First-principles data

crystal & symmetry & theory & result \\
\hline
monoclinic C$_{16}$H$_{12}$N$_{2}$S$_{2}$ & P2$_{1}$/m & r²SCAN with spin–orbit coupling & valence spin splitting 0.00 meV; valence spin splitting coefficient α 0.00 eV Å; conduction spin splitting 0.00 meV; conduction spin splitting coefficient α 0.00 eV Å \\
orthorhombic Ag$_{2}$CdSBr$_{2}$ & Cmc2$_{1}$ & r²SCAN with spin–orbit coupling & valence spin splitting 42 meV; conduction spin splitting 0.00 meV; conduction spin splitting coefficient α 0.05 eV Å \\
tetragonal Tl$_{2}$PtBr$_{2}$Cl$_{4}$ & I4/mmm & r²SCAN with spin–orbit coupling & valence spin splitting 0.00 meV; valence spin splitting coefficient α 0.00 eV Å; conduction spin splitting 0.00 meV; conduction spin splitting coefficient α 0.00 eV Å \\
monoclinic NaBiSn$_{2}$Br$_{8}$ & P2/m & r²SCAN with spin–orbit coupling & valence spin splitting 0.00 meV; valence spin splitting coefficient α 0.00 eV Å; conduction spin splitting 0.00 meV; conduction spin splitting coefficient α 0.00 eV Å \\
trigonal Na$_{2}$Ti(PO$_{4}$)$_{2}$ & P$\bar{3}$ & r²SCAN with spin–orbit coupling & valence spin splitting 0.00 meV; valence spin splitting coefficient α 0.00 eV Å; conduction spin splitting 0.00 meV; conduction spin splitting coefficient α 0.00 eV Å \\
orthorhombic Ca$_{2}$HfH$_{8}$ & Imm2 & r²SCAN with spin–orbit coupling & valence spin splitting 35 meV; conduction spin splitting 18 meV; conduction spin splitting coefficient α 0.25 eV Å \\
orthorhombic Na$_{2}$AgPS$_{4}$ & Pmn2$_{1}$ & r²SCAN with spin–orbit coupling & valence spin splitting 0.00 meV; conduction spin splitting 10 meV \\
RaSeO3 & P21/m & r²SCAN with spin–orbit coupling & valence spin splitting 0.00 meV; valence spin splitting coefficient α 0.00 eV Å; conduction spin splitting 0.00 meV; conduction spin splitting coefficient α 0.00 eV Å \\
monoclinic CaPbCdO$_{2}$Cl$_{2}$ & Cm & r²SCAN with spin–orbit coupling & valence spin splitting 29 meV; conduction spin splitting 96 meV; conduction spin splitting coefficient α 0.43 eV Å \\
RuP3 & P-1 & r²SCAN with spin–orbit coupling & valence spin splitting 0.00 meV; valence spin splitting coefficient α 0.00 eV Å; conduction spin splitting 0.00 meV; conduction spin splitting coefficient α 0.00 eV Å \\
orthorhombic CaAlO(BO$_{3}$) & Ccc2 & r²SCAN with spin–orbit coupling & valence spin splitting 4 meV; conduction spin splitting 0.00 meV \\
triclinic C$_{19}$H$_{20}$INO$_{3}$ & P1 & r²SCAN with spin–orbit coupling & valence spin splitting 0.00 meV; conduction spin splitting 0.00 meV \\
monoclinic Ag$_{2}$UO$_{2}$F$_{4}$ & C2/m & r²SCAN with spin–orbit coupling & valence spin splitting 0.00 meV; valence spin splitting coefficient α 0.00 eV Å; conduction spin splitting 0.00 meV; conduction spin splitting coefficient α 0.00 eV Å \\
Rb2B2P2O9 & P-1 & r²SCAN with spin–orbit coupling & valence spin splitting 0.00 meV; valence spin splitting coefficient α 0.00 eV Å; conduction spin splitting 0.00 meV; conduction spin splitting coefficient α 0.00 eV Å \\
monoclinic SrSn(AsO$_{4}$)$_{2}$ & C2/m & r²SCAN with spin–orbit coupling & valence spin splitting 0.00 meV; valence spin splitting coefficient α 0.00 eV Å; conduction spin splitting 0.00 meV; conduction spin splitting coefficient α 0.00 eV Å \\
triclinic C$_{16}$H$_{22}$STi & P$\bar{1}$ & r²SCAN with spin–orbit coupling & valence spin splitting 0.00 meV; valence spin splitting coefficient α 0.00 eV Å; conduction spin splitting 0.00 meV; conduction spin splitting coefficient α 0.00 eV Å \\
trigonal Cs$_{3}$SrCd$_{2}$F$_{9}$ & P$\bar{3}$m1 & r²SCAN with spin–orbit coupling & valence spin splitting 0.00 meV; valence spin splitting coefficient α 0.00 eV Å; conduction spin splitting 0.00 meV; conduction spin splitting coefficient α 0.00 eV Å \\
CsReO2Cl4 & P21/c & r²SCAN with spin–orbit coupling & valence spin splitting 0.00 meV; valence spin splitting coefficient α 0.00 eV Å; conduction spin splitting 0.00 meV; conduction spin splitting coefficient α 0.00 eV Å \\
Rb2Mo2O7 & Ama2 & r²SCAN with spin–orbit coupling & valence spin splitting 0.00 meV; conduction spin splitting 6 meV \\
RbAtF2 & R-3m & r²SCAN with spin–orbit coupling & valence spin splitting 0.00 meV; valence spin splitting coefficient α 0.00 eV Å; conduction spin splitting 0.00 meV; conduction spin splitting coefficient α 0.00 eV Å \\
MgZrO3 & R3c & r²SCAN with spin–orbit coupling & valence spin splitting 13 meV; conduction spin splitting 23 meV \\
2H beta-GaSe & - & r²SCAN with spin–orbit coupling & valence spin splitting 0.00 meV; valence spin splitting coefficient α 0.00 eV Å; conduction spin splitting 0.00 meV; conduction spin splitting coefficient α 0.00 eV Å \\
orthorhombic RaGeN$_{2}$ & Cmce & r²SCAN with spin–orbit coupling & valence spin splitting 0.00 meV; valence spin splitting coefficient α 0.00 eV Å; conduction spin splitting 0.00 meV; conduction spin splitting coefficient α 0.00 eV Å \\
AgZnCl3 & C2/c & r²SCAN with spin–orbit coupling & valence spin splitting 0.00 meV; valence spin splitting coefficient α 0.00 eV Å; conduction spin splitting 0.00 meV; conduction spin splitting coefficient α 0.00 eV Å \\
monoclinic C$_{18}$H$_{16}$N$_{4}$O & C2/c & r²SCAN with spin–orbit coupling & valence spin splitting 0.00 meV; valence spin splitting coefficient α 0.00 eV Å; conduction spin splitting 0.00 meV; conduction spin splitting coefficient α 0.00 eV Å \\
trigonal Ag$_{3}$Mg$_{2}$SbO$_{6}$ & P3$_{1}$12 & r²SCAN with spin–orbit coupling & valence spin splitting 0.00 meV; conduction spin splitting 0.00 meV \\
C20H10N4O4 & Cmce & r²SCAN with spin–orbit coupling & valence spin splitting 0.00 meV; valence spin splitting coefficient α 0.00 eV Å; conduction spin splitting 0.00 meV; conduction spin splitting coefficient α 0.00 eV Å \\
hexagonal KPbAs & P6$_{3}$mc & r²SCAN with spin–orbit coupling & valence spin splitting 130 meV; conduction spin splitting 280 meV; conduction spin splitting coefficient α 2.3 eV Å \\
tetragonal K$_{2}$HgO$_{2}$ & I4/mmm & r²SCAN with spin–orbit coupling & valence spin splitting 0.00 meV; valence spin splitting coefficient α 0.00 eV Å; conduction spin splitting 0.00 meV; conduction spin splitting coefficient α 0.00 eV Å \\
triclinic C$_{6}$H$_{22}$Cl$_{4}$N$_{2}$Sn & P$\bar{1}$ & r²SCAN with spin–orbit coupling & valence spin splitting 0.00 meV; valence spin splitting coefficient α 0.00 eV Å; conduction spin splitting 0.00 meV; conduction spin splitting coefficient α 0.00 eV Å \\
wurtzite BeO & - & r²SCAN with spin–orbit coupling & valence spin splitting 0.00 meV; conduction spin splitting 0.00 meV \\
KGeIO6 & P312 & r²SCAN with spin–orbit coupling & valence spin splitting 8 meV; conduction spin splitting 0.00 meV \\